{"compound": "InGaZnO4 in the amorphous state", "system": "In atom (with a share of the trapped electrons; neighbours O at 2.10, 2.30 and 2.34 Å; nearest metal In at 2.82 Å; 2.56 Å from the defect) at interstitial H (charge -1; as a hydroxyl; nearest metals In at 2.5 Å, In at 2.5 Å, In at 2.6 Å, Zn at 2.9 Å and Ga at 3.1 Å)", "method": "r2SCAN", "remark": "a learned potential made the glass; metals trap two of the electrons, and in HSE06 such forms are almost never as stable as charge +1; includes a lasting rearrangement of the glass", "s-electron gain inside the atomic sphere vs. the same atom with no defect": 0.26}